Simulation summary

With r2SCAN meta-GGA, we obtain for lithium substituting for mercury in HgZn2SSe2 [#156] (1 out of 4) (remark: doubtful: the moment doesn't fit the electron count, so bands are partly filled on this k-mesh) a total spin magnetic moment of the cell of 0.556 μ_B and a highest spin moment of any atom of 0.125 μ_B.

Calculations on iridium substituting for aluminum in copper aluminate (CuAl2O4) [#227] (dopant: Ir, 6.25%) with HSE06 hybrid DFT (remark: doubtful) yield a total spin magnetic moment of the cell of 4.001 μ_B and a highest spin moment of any atom of 0.806 μ_B.

Calculations on indium substituting for cadmium (next to 4 Te) in ordered Cd0.4Zn0.6S0.4Te0.6 [#8] (1 out of 6) with HSE12s (remark: doubtful) yield a total spin magnetic moment of the cell of 0.500 μ_B and a highest spin moment of any atom of 0.127 μ_B.

With DFT (PBEsol), we obtain for antimony substituting for tellurium (7-fold site) in KNaPtTe2 [#36] (1 out of 12) a total spin magnetic moment of the cell of 0.991 μ_B and a highest spin moment of any atom of 0.203 μ_B.

With DFT (PBEsol), we obtain for potassium substituting for strontium in SrSc2TiO6 [#31] (1 out of 4) a total spin magnetic moment of the cell of 1 μ_B and a highest spin moment of any atom of 0.431 μ_B.

Calculations on a neutral vacant oxygen site (site 7 of 8) in NiTeO2 [#1] (32 atoms per supercell) with DFT (PBEsol) (remark: doubtful) yield a total spin magnetic moment of the cell of 0.055 μ_B.

Calculations on a neutral vacant aluminum site (next to 4 P) in Al5NP4 [#82] (30 atoms per supercell) with rMS-RPBEl yield a total spin magnetic moment of the cell of 3.001 μ_B and a highest spin moment of any atom of 0.275 μ_B.

Calculations on a neutral In vacancy (site 1 of 4) in In2GaP2As [Cm] (36-atom cell) with DFT (PBEsol) (remark: doubtful: it relaxed to a cell whose proportions differ from the given one's by over 8%) yield a total spin magnetic moment of the cell of 0.479 μ_B and a highest spin moment of any atom of 0.077 μ_B.

With DFT-LDA, we obtain for fluorine substituting for oxygen (4-fold site) in KLaTi2O6 [#12] (1 out of 18) a total spin magnetic moment of the cell of 0.967 μ_B and a highest spin moment of any atom of 0.545 μ_B.

With optB86b-vdW, we obtain for selenium substituting for bromine in KHBr2 [#140] (1 out of 16) a total spin magnetic moment of the cell of 1 μ_B and a highest spin moment of any atom of 0.462 μ_B.

With TASK, we obtain for tungsten substituting for silicon (site 1 of 2) in 4H-silicon carbide (1 out of 16) a total spin magnetic moment of the cell of 2 μ_B and a highest spin moment of any atom of 1.379 μ_B.

With r2SCAN meta-GGA, we obtain for a neutral native oxygen interstitial in Engel's salt (KMgH9C2O10) (46 atoms per supercell) a total spin magnetic moment of the cell of 2 μ_B.